Calculated properties

Crystal; Case; Theory; Remark; Kinetic energy (KE) of the substrate atoms at a simulation time of 57.2 fs [eV]; Kinetic energy (KE) of the substrate atoms at a simulation time of 97.9 fs [eV]; Kinetic energy (KE) of the substrate atoms at a simulation time of 165 fs [eV]; Kinetic energy (KE) of the substrate atoms at a simulation time of 215.3 fs [eV]; Kinetic energy (KE) of the substrate atoms at a simulation time of 265.8 fs [eV]; Kinetic energy (KE) of the substrate atoms at a simulation time of 317.6 fs [eV]
reconstructed β-Si3N4(0001) surface, free of adsorbates; one impact of a neutral 25 eV Ar atom, θ = 0°, impact point 0.1 Å from the topmost atom, N, trajectory 0.10 Å from top-level N and 1.47 Å from Si lying 0.6 Å beneath the top, T = 0 K, depth measured downward from the host's top atom, negative above it; r²SCAN molecular dynamics; one trajectory, not a mean; 7.29; 5.91; 5.29; 3.55; 4.00; 3.18